Au2Si (Fm-3m)
functional: WC
density of states within about 0.2 eV of the Fermi level: 0.367 states/eV per atom
mean Fermi velocity: 11.43 10⁵ m/s

Ag9Cu (C2/m), at 8 GPa
functional: r²SCAN
density of states within about 0.2 eV of the Fermi level: 0.232 states/eV per atom

Ta2HfC (P63/mmc), at 15 GPa
functional: HSEsol
density of states within about 0.2 eV of the Fermi level: 0.655 states/eV per atom

double perovskite Sr2MgReO6
functional: LAK
density of states within about 0.2 eV of the Fermi level: 0.319 states/eV per atom
spin polarisation near the Fermi level: 100 %
largest spin moment on one atom: 0.935 μB

Ti2Ag3 (P4/nmm)
functional: revTPSS
density of states within about 0.2 eV of the Fermi level: 0.501 states/eV per atom
spin polarisation near the Fermi level: 7.37 %
largest spin moment on one atom: 0.523 μB

Pd3In (Fm-3m), same cell size and shape as Pd3Al
functional: AM05
density of states within about 0.2 eV of the Fermi level: 0.368 states/eV per atom
mean Fermi velocity: 7.122 10⁵ m/s

TiMnIr (Imma)
functional: GGA-PBEsol
density of states within about 0.2 eV of the Fermi level: 1.176 states/eV per atom
largest spin moment on one atom: 1.864 μB

Zr2Ir (I4/mcm)
functional: PBEsol+SOC
density of states within about 0.2 eV of the Fermi level: 1.117 states/eV per atom

Si3Se4 (C2/m), same cell size and shape as Ge3Se4
functional: GGA-PBEsol
density of states within about 0.2 eV of the Fermi level: 0.338 states/eV per atom

AgCu5P (P4/mmm), +2.4% (100) biaxial strain
functional: GGA-PBEsol
density of states within about 0.2 eV of the Fermi level: 0.359 states/eV per atom
energy relative to the unstrained cell: 7.041 meV/atom
mean in-plane stress, positive in tension: 3.436 GPa

TiRu4Ge3 (Pmmm)
functional: HSE
density of states within about 0.2 eV of the Fermi level: 0.147 states/eV per atom

Mo2NiCuAl4 (Amm2)
functional: r²SCAN
density of states within about 0.2 eV of the Fermi level: 0.560 states/eV per atom

ScRhCoGe (F-43m), at 15 GPa
functional: GGA-PBEsol
density of states within about 0.2 eV of the Fermi level: 0.507 states/eV per atom
mean Fermi velocity: 3.386 10⁵ m/s
spin polarisation near the Fermi level: 35.32 %
largest spin moment on one atom: 0.716 μB

Ta2IrAl5 (C2/m)
functional: GGA-PBEsol
density of states within about 0.2 eV of the Fermi level: 0.528 states/eV per atom

PtCoO2 (R-3m), +3.38% shear strain between [1-100] and [0001]
functional: GGA-PBEsol
density of states within about 0.2 eV of the Fermi level: 0.179 states/eV per atom
mean Fermi velocity: 6.186 10⁵ m/s
energy relative to the unstrained cell: 3.045 meV/atom
shear stress: 2.860 GPa

CoSi2 (Pnnm)
functional: GGA-PBEsol
density of states within about 0.2 eV of the Fermi level: 0.406 states/eV per atom
energy relative to the I4/mcm structure: 168.1 meV/atom